the elementary step CCHO* + * → CCO* + H* on Mo(321) was studied in rev-vdW-DF2 (remark: not checked against measurements), where its reaction energy with each species adsorbed separately equals -0.05 eV.
the reaction Ru(cyclo[C(CH2CH3)CCHCHCH])(EtCp)* → Ru(EtCp)* + cyclo[C(CH2CH3)CCHCHCH]* on Ru(10-15) was studied in RPBE//rev-vdW-DF2 (remark: this method puts whole depositions too far uphill), where its reaction energy with each species adsorbed separately equals -0.02 eV.